Simulation summary

MeNH2 adsorbed on bare Si(100), with buckled dimers (p(2×2)), molecular adsorption, coverage 0.85 nm⁻² | rev-vdW-DF2//r2SCAN+rVV10 (remark: the same calculation in r2SCAN+rVV10 missed its lab check) | energy of adsorption, negative when adsorption is favorable -1.73 eV
atomic O on the (2×1)-reconstructed germanium (100) surface whose dimers each carry one SH and one H, with SH always on the same side of the row, coverage of 0.78 nm⁻² | HSE06-D3//r2SCAN+rVV10 (remark: not checked against measurements; a bond of the surface opens) | energy of adsorption, negative when adsorption is favorable -5.20 eV | adsorption energy referenced to half a gas-phase O$_2$ molecule -2.49 eV
SiMe3Cl adsorbed on fluorinated monoclinic ZrO2(-111), with 18.0 F per nm², coverage 0.75 per nm², intact | ωB97M-V//r2SCAN+rVV10 (remark: not checked against measurements; the surface is metastable, as it has a lower form; a bond of the surface opens) | energy of adsorption, negative when adsorption is favorable -0.70 eV
SiH(NMe2)3 adsorbed on Si0.5Ge0.5(100)-(2×1), with one H on each dimer atom, molecular adsorption, coverage 0.82 nm⁻² | HSE06-D3//r2SCAN+rVV10 (remark: not checked against measurements; one random arrangement of the alloy) | energy of adsorption, negative when adsorption is favorable -0.73 eV
HCN adsorbed on Ru(0001) precovered with 7.9 F per nm², 1.02 nm² cell | optB88-vdW//rev-vdW-DF2 (remark: the same calculation in rev-vdW-DF2 missed its lab check on clean surfaces) | E$_{ad}$ (negative = bound) -1.14 eV | E$_{ads}$ − E$_{ads}$(clean surface), positive if weaker 0.72 eV
BF3 adsorbed on bare amorphous InGaZnO4, coverage 0.86 per nm², intact | rev-vdW-DF2//r2SCAN+rVV10 (remark: not checked against measurements; one small patch, and a learned potential made the glass) | energy of adsorption, negative when adsorption is favorable -1.55 eV
clean In$_{0.5}$Ga$_{0.5}$As(110) with adsorbed O$_2$, molecular adsorption, coverage 0.69 nm⁻² | ωB97M-V//r2SCAN+rVV10 (remark: the same calculation in r2SCAN+rVV10 missed its lab check; the alloy is an ordered stand-in; a bond of the surface opens) | energy of adsorption, negative when adsorption is favorable -1.18 eV
MeOH adsorbed on amorphous SiO2 with 4.1 Si-CH3 per nm², molecular adsorption, coverage 0.69 nm⁻² | HSE06-D3//r2SCAN+rVV10 (remark: not checked against measurements; one small patch, and a learned potential made the glass) | energy of adsorption, negative when adsorption is favorable -0.45 eV
HCOOH adsorbed on a free sheet of graphene, coverage 0.77 per nm², intact | r2SCAN+rVV10 | energy of adsorption, negative when adsorption is favorable -0.25 eV
atomic F adsorbed on Ir(111) precovered with 11.6 F per nm², 1.03 nm² cell | rev-vdW-DF2 (remark: this method missed its lab check on clean surfaces) | E$_{ad}$ (negative = bound) -3.54 eV | E$_{ads}$ − E$_{ads}$(clean surface), positive if weaker 0.10 eV
trimethylindium molecule adsorbed on the bare (10$\bar{1}$0) surface of AlN, molecular adsorption, coverage 1.08 nm⁻² | ωB97M-V//r2SCAN+rVV10 (remark: not checked against measurements; partly dissociated, with a bond stretched by over 18%; at best metastable, as a reacted form is lower in r2SCAN+rVV10) | energy of adsorption, negative when adsorption is favorable -2.53 eV
SiF$_3$N(CH$_3$)$_2$ on (110)-oriented tetragonal MoSi$_2$ with a mixed Mo/Si terminating layer | r2SCAN+rVV10//rev-vdW-DF2 (remark: the same calculation in rev-vdW-DF2 missed its lab check) | E$_{ad}$ (negative = bound) -0.85 eV | E$_{form}$ relative to CH$_4$, NH$_3$, SiH$_4$, HF and H$_2$ gases -3.50 eV